Computed values

At the r2SCAN with semicore states level, a Ga atom (bonded to 4 O at 1.84 to 1.89 Å) (the lower in coupling of 2 such) in gallium zinc oxide (amorphous, 1 Ga per 1 Zn) (defect-free, melt-quenched sample 4) (remark: such values missed their lab check; a learned potential made the glass) shows a nuclear quadrupole coupling constant C_Q of ⁷¹Ga of -11.4 MHz.
At the r2SCAN level, Zr diffusion along the coincidence interface of Cu(111) with Ru(0001) (commensurate 13:12 supercell, rotated 16.1°, with Ru strained -2.7%/-2.7%) (remark: this method missed its lab check; an idealized interface) shows a Zr–V pair migration energy along [-101] (Cu sites) of 1.10 eV and a Zr–V pair migration energy along [1-21] (Cu sites) of 1.10 eV.
According to PBEsol, Mo on Au's site next to a vacancy of Au in Au (Fm-3m) (in the lowest form on its migration path) has a local magnetic moment on the solute atom of 1.6 Bohr magnetons and a change in total magnetic moment due to the defect of 2.6 Bohr magnetons.
According to r2SCAN ΔSCF on r2SCAN+rVV10 geometries, a C atom (in C2H3O2; bonded to 2 O and C) of reacted acetic acid (split into C2H3O2 (on Al) and H (on O)) on AlN(0001), with OH on three in four of the top Al atoms and H2O on the rest (coverage 1.00 per nm²) (remark: not checked against measurements; the slab has an unscreened polarization field; the surface is metastable, as it has a lower form; other products may be lower; less sure, as electrons probably drifted into a level that the hole pulls down) has a C 1s binding energy shift relative to C bonded to 2 O and C in gas-phase AcOH of -1.26 eV and a relaxation contribution to the C 1s chemical shift, referenced to carbon bonded to 2 O and one C in the free AcOH molecule of -1.72 eV.
According to r2SCAN+rVV10, the reaction SiHCl3(g) → SiCl3* + H* (dissociative adsorption; SiCl3 goes to the Sn atom and H to the Ge atom) at neighbouring atoms of two dimers in one row (bare Ge and bare Sn) on clean Ge(001)-(2×1) (in-plane supercell area 2.56 nm²) (remark: this method missed its lab check on barriers) has a ΔE‡ (from the adsorbed state) of 0.65 eV, a transition state energy with respect to the isolated reactants of 0.24 eV, a reverse activation energy of 1.34 eV and an energetic span δE, max(E_j − E_i) with state j after state i of 0.65 eV.
At the ωB97X-D3(BJ) level, the gas-phase abstraction Al(CH3CH(CH3)O)(CH3)2 + Cl → Al(CH3C(CH3)O)(CH3)2 + HCl shows an Al Hirshfeld charge (first product) of 0.62 e, a Cl-H distance (new bond, second product) of 1.28 Å, a MBO(Cl–H) for the new bond in the second product of 0.99 and a q_Hirshfeld(Cl) in product 2 of -0.13 e.
At the PBEsol on HSE06 geometries level, P on Si's site next to Ti on Si's site in 4H-SiC (P63mc) (4H polytype, charge 0, spin 1/2, on the quasi-cubic site of Si and the quasi-cubic site of Si, about C1 symmetry, nucleus: Si with 4 C at 1.84 to 1.89 Å, 3.09 Å from the atom with the most spin) (remark: the isotropic part lacks core polarization) shows an A_iso(²⁹Si) of -25.7 MHz and an axial spin-dipolar term b of the ²⁹Si A-tensor (A∥ = a_iso + 2b) of -2.11 MHz.
At the r2SCAN+rVV10 with PBEsol's Born charges and ε∞ level, Sr4Hf3O10 in the Ruddlesden-Popper structure ((001) layer, -2% equibiaxial strain, P21/c monodomain, Ruddlesden-Popper aristotype axes a ≤ b, constant-strain conditions at 0 K) (remark: not checked against measurements; the Ruddlesden-Popper cell can't hold tilts that may lower it) shows a relative permittivity normal to the film between −1 and +1 MV/cm of 18.4, a through-thickness polarization induced by a 1 MV/cm field of 1.54 μC/cm2 and an energy-storage density W at 1 MV/cm normal to the film of 0.77 J/cm³.
At the r2SCAN level, an extra Sb atom in amorphous SiBCN with 8% H (charge 0, mean over cells' lowest sites) (remark: the glass is a bond-switching model; the guest binds to a flaw of the glass in some cells; an electronic state is unsure) shows a net atomic charge of Sb from Bader analysis of 0.51 e and a total magnetic moment of 1 Bohr magnetons.
At the rev-vdW-DF2 on r2SCAN+rVV10 geometries level, one Ne atom in Zr2Al2O7 in the amorphous state (lowest-energy site in one cell, centered 2.14 Å from the nearest atom of the pristine glass, shortest contact Ne–O 2.36 Å) (remark: not checked against measurements; a learned potential made the glass) shows a binding energy of the dissolved species in the host (free gas as zero, negative if bound) of 1.15 eV.
According to rev-vdW-DF2, an ordered monolayer of the sulfonic acid C6H6O3S (R-SO3H → RSO3* + H*, R = phenyl, H* on a surface anion) on bare rutile SnO2(110) (Γ = 2.33 molecules nm⁻², 1/cell) (remark: this kind of calculation missed its lab check; sensitive to the slab's thickness) has a molecular layer thickness, taken as the vertical distance from the uncoated surface's top atom to the layer's top atom, H not counted of 3.8 Å.
According to DD-PBE0 on HSE06 geometries, Fe on Ga's site next to Zr on Ga's site in beta-Ga2O3 (C2/m) (charge +1, spin 5/2, on the Ga site with 6 O at a mean 2.00 Å and the Ga site with 6 O at a mean 2.00 Å, about C1 symmetry, nucleus: Zr with 6 O at 2.01 to 2.17 Å, part of the defect, 3.13 Å from the atom with the most spin) (remark: hardly checked against measurements for such a metal; the isotropic part lacks core polarization) has a Zr-91 spin-dipolar hyperfine constant A_dip (A∥ = A_iso + 2A_dip) of -0.21 MHz.
At the r2SCAN level, a freestanding [10-10]-oriented nanowire, 0.74 nm in diameter, of Cu2Al3 (P-3m1, No. 164) (Al13Cu8 per period, 21 atoms in total) (remark: partly reconstructed from the ideal cut) shows a mean bond-length relaxation (d_relaxed − d_ideal)/d_ideal from the ideal cut of 3.5 % and a maximum internuclear distance across the wire of 5.6 Å.
According to r2SCAN on r2SCAN+rVV10 geometries, the reaction Si-O + CH3OH → Si-OCH3 + H-O of one molecule with one Si-O bond in Si2N2O in the amorphous state (single typical site: bond length 1.64 Å, Si under attack with 1 O and 3 N neighbors, departing O with 2 Si neighbors and a bond angle of 128°) (remark: barely checked against measurements; a learned potential made the glass; other bonds change too; probably about 0.2 eV too low, to judge by coupled cluster on molecules; includes the molecule's move from another atom, where it may react more easily; the attacked bond doesn't fully break) has an activation energy E_a from the lowest-energy pre-reaction state at the bond of 2.91 eV.
According to HSE06, a complex of Sn at a substitutional site and Se at a substitutional site in Si (charge +1, spin 1/2, about C3v symmetry, nucleus: Si with 4 Si at 2.35 to 2.36 Å, 5.81 Å from the atom with the most spin, mean of 3 alike) (remark: probably depends on the cell's size; the isotropic part lacks core polarization) has a ²⁹Si principal hyperfine coupling constant (smallest in magnitude) of -13.6 MHz, a ²⁹Si hyperfine parameter A_2 (principal values ordered by magnitude) of -13.6 MHz and a largest-magnitude principal value of the ²⁹Si hyperfine tensor of -14.7 MHz.
According to ωB97X-D3(BJ), gaseous Co(acac)(C2H4)⁻ (doublet, anion of: (acetylacetonato)(ethylene)cobalt) has a net Hirshfeld charge on the Co atom of 0.02 e, a Hirshfeld fragment charge q(acac) of -0.49 e, a sum of Hirshfeld atomic charges over the ethylene ligand of -0.52 e, a spin population (Hirshfeld) of the cobalt atom of 1.19, a net Hirshfeld spin on the acetylacetonate (acac) ligand of 0.01 and a Hirshfeld spin population on the ethylene ligand of -0.21.
At the LAK on r2SCAN geometries level, an In atom (bonded to 5 O at 2.05 to 2.24 Å) in indium gallium oxide (amorphous, 3 In per 1 Ga) (defect-free, melt-quenched sample 7) (remark: such values missed their lab check, which had only other elements; a learned potential made the glass) shows a ¹¹⁵In quadrupole coupling C_Q (eQV_zz/h) of -264 MHz.
At the r2SCAN on HSE06 geometries level, Ag on the Si site in beta-Si3N4 (charge 0, spin 3/2, about Cs symmetry, nucleus: Si with 4 N at 1.72 to 1.73 Å, 1.73 Å from the atom with the most spin, the lower in axial coupling's size of 2 such) shows a spin-up minus spin-down electron count in the atom's Voronoi cell of 0.002 electrons.
At the LAK on r2SCAN geometries level, an O atom (bonded to 3 Ga at 1.87 to 1.96 Å) in amorphous indium gallium zinc oxide with an atomic ratio of In:Ga:Zn = 1:2:1 (defect-free, melt-quenched sample 7) (remark: such values missed their lab check; a learned potential made the glass) shows a ¹⁷O QCC (C_Q) of 5.68 MHz.
According to r2SCAN+rVV10, a surface Cl atom (bonded to Ge, and to Ga of the adsorbate; 0.2 Å above the adsorbate-free surface's top heavy atom) beside reacted GaMe3 (split into C2H6ClGa (with Cl from the slab, on Cl) and CH3 (on Ge)) on Si0.5Ge0.5(100)-(2×1), with one Cl on each dimer atom (coverage 0.82 per nm²) (remark: one random arrangement of the alloy; other products may be lower) has a bond distance R(Cl–Ge) of 2.26 Å and a Cl–Ga bond length to the adsorbate of 2.54 Å.
According to HSE06 on r2SCAN geometries, an O atom (bonded to 3 Ga; 3.08 Å from the defect) at an O vacancy (charge 0; the missing O was bonded to 3 Ga; nearest metals Ga at 1.5 Å, Ga at 1.7 Å, Ga at 2.5 Å, Ga at 3.3 Å and Ga at 3.5 Å) in amorphous indium gallium zinc oxide with an atomic ratio of In:Ga:Zn = 1:4:1 (remark: such values missed their lab check; a learned potential made the glass) has a ¹⁷O QCC (C_Q) of 4.37 MHz.
According to HSEsol, a complex of interstitial Cu and Sn on the Si site in low quartz (SiO2) (lowest formation energy configuration for each q) (remark: the supercell may bias an open shell's anisotropy; not checked against measurements) has a dE_f/dε_∥ ((001) biaxial strain, tension positive, charge state +2, E_F = E_VBM) of -66 meV/%, a rate of change of the formation energy with uniaxial-stress tensile strain along [100], q = +2, Fermi energy at the valence band edge, lowest value over orientations of -91 meV/% and a maximum strain derivative of the defect formation energy over orientations, uniaxial tension along [100], charge state +2, Fermi level at the VBM of 17 meV/%.
According to harmonic transition-state theory on r2SCAN+rVV10//rev-vdW-DF2, the surface reaction HI_ad → H_ad + I_ad on Ir(111) in the presence of 7.8 preadsorbed Cl per nm² (slab cell with a surface area of 1.03 nm²) (remark: the same calculation in rev-vdW-DF2 missed its lab check on clean surfaces' barriers; the search may have missed a lower arrangement of the layer; any barrier to entering the layer is left out) has a log10 γ (reaction probability per gas-phase collision with the surface, no blocking by the layer, 300 °C) of -0.9.
According to HSE06 ΔSCF on r2SCAN geometries, a Ga atom (neighbours O at 1.86, 1.88, 1.89, 1.97 and 1.98 Å; nearest metal Ga at 2.88 Å; 3.97 Å from the defect) at an O vacancy (charge +2; the missing O was bonded to 2 In and 1 Ga; nearest metals In at 2.1 Å, In at 2.7 Å, Ga at 3.0 Å, Ga at 3.0 Å and Ga at 3.2 Å) in indium gallium oxide (amorphous, 1 In per 1 Ga) (remark: not checked against measurements; a learned potential made the glass; includes a lasting rearrangement of the glass; without the cell's charged background, about 0.2 eV higher per unit of positive charge) has a Ga 2p core-level shift (CLS) from the mean Ga binding energy in the pristine film of -0.41 eV.
At the r2SCAN+rVV10 level, the oxygen-vacancy–hydrogen complex near the interface of amorphous-HfO2-capped monolayer WS2 (a-HfO2 side of interface 1, d = 1.1 Å) (remark: one site in one model; the defect moves or rebonds away from this site; a lower structure may be missing; the passivant doesn't stay bonded at the defect; includes a wider rearrangement of the stack; not checked against measurements) shows a binding energy (positive if bound) relative to interstitial H 5.6 Å into the amorphous HfO2 (Fermi level at the VBM of monolayer WS2) of -0.27 eV and a binding energy (positive if bound) relative to interstitial H 5.6 Å into the amorphous HfO2 (Fermi level at mid-gap of monolayer WS2) of -0.27 eV.
At the LAK on r2SCAN geometries level, an O atom (bonded to 2 Ga and 1 Zn; 2.87 Å from the defect) at an O vacancy holding two H (charge +2; as one H on metal and a hydroxyl; the missing O was bonded to 2 Ga and 1 Zn; nearest metals Ga at 1.7 Å, Zn at 2.0 Å, Ga at 2.5 Å, Zn at 2.9 Å and Ga at 3.1 Å) in amorphous Ga-Zn oxide (Ga:Zn = 2:1) (remark: such values missed their lab check; a learned potential made the glass; includes a lasting rearrangement of the glass) shows a ¹⁷O QCC (C_Q) of 4.28 MHz.
At the PBE0-D3(BJ) on r2SCAN+rVV10 geometries level, the reaction Al-O + H2 → Al-H + H-O of one molecule with one Al-O bond in amorphous Al3O3N (at one 1.84 Å bond picked as typical, with the attacked Al bonded to 3 O and 1 N, and the leaving O to 3 Al at angles of 112° and 141° to the bond) (remark: the same calculation in r2SCAN+rVV10 missed its lab check on reaction energies; a learned potential made the glass; other bonds change too; the search is unsure in glasses with a metal; the molecule falls apart with no barrier) shows an E(product) − E(empty glass) − E(free molecule) of 1.76 eV.
According to r2SCAN ΔSCF on HSE06 geometries, an O atom (bonded to 2 Si at 1.62 Å with an angle of 147°; 3.4 Å from the defect's centre; 2.5 Å into the amorphous SiO2 from the Si/SiO2 interface at the channel's upper face) at a Si dangling bond (backed by two Si and one O) with added NH2 (charge 0; 0.2 Å into the amorphous SiO2 from the Si/SiO2 interface at the channel's upper face) in a stack of HfO2/SiO2/Si(001) (remark: atoms' shifts narrowly missed their lab check; one small model of the interface) has an E_B(O 1s) − mean E_B(O 1s, interior of defect-free a-SiO2 on the upper channel face) of 0.10 eV.
At the ωB97M-V/SMD//B3LYP-D4 level, the aqueous Ga(OH)2(H2O)-OGa(OH)2(H2O) + H3PO4 reaction (Ga–O cleavage, Ga2O3 cluster model) (3 additional explicit waters, etchant concentration 1 mol/L, via initial coordination of the entering group to the metal) (remark: this method missed its lab check; includes the metal's uptake of water; the metal may hold too few waters; forms with a further bridge, which can be much lower, were left out) shows an electronic energy change on forming the reactant complex from the isolated reactants of -126.0 kJ mol⁻¹, an electronic energy of transition state 1 (gallium–oxygen bond formation) referenced to the infinitely separated reactants of -115.9 kJ mol⁻¹, an electronic energy of the gallium–oxygen bond cleavage transition state (TS2) referenced to the infinitely separated reactants of -108.8 kJ mol⁻¹ and an electronic energy of the product complex relative to the isolated reactants of -132.5 kJ mol⁻¹.
At the PBEsol on r2SCAN geometries level, interstitial vanadium in IrSi (Pnma, No. 62) (remark: not checked against measurements) shows an E_sol(V) vs. bulk V of 1.84 eV.
At the DD-r2SCAN level, Cl on O's site next to a vacancy of Al in alpha-Al2O3 (R-3c) (in its lowest form at each charge) (remark: the spin is unsure; not checked against measurements) shows a V_rel (q = 0) of 8.5 Å^3, a rate of change of formation energy with (001) in-plane biaxial tensile strain at charge 0 of -256 meV/%, a strain derivative of the defect formation energy for uniaxial stress along [100] (tensile strain positive), charge state 0, minimum over defect orientations of -181 meV/% and a strain derivative of the defect formation energy for uniaxial stress along [100] (tensile strain positive), charge state 0, maximum over defect orientations of 22 meV/%.
According to LAK on r2SCAN geometries, an In atom (bonded to 5 O at 2.06 to 2.28 Å) in indium zinc oxide (amorphous, 2 In per 1 Zn) (defect-free, melt-quenched sample 5) (remark: such values missed their lab check, which had only other elements; a learned potential made the glass) has a ¹¹⁵In quadrupole coupling C_Q (eQV_zz/h) of -209 MHz.